According to r2SCAN, an O vacancy with an extra NH near the interface between amorphous InGaZnO4 and its amorphous SiO2 overlayer (structural model 2) (distance from interface 1 into the amorphous InGaZnO4: 1.2 Å) (remark: one site in one model; shallow levels aren't counted) has a q for E_VBM ≤ E_F ≤ E_CBM in a-InGaZnO4 of 0.00 e.
At the r2SCAN level, V_O + F near the interface of a-Al2O3 on a-InGaZnO4 (distance from interface 2 into the amorphous Al2O3: 5.1 Å) (remark: one site in one model; shallow levels aren't counted) shows a q for E_VBM ≤ E_F ≤ E_CBM in a-InGaZnO4 of 1 e.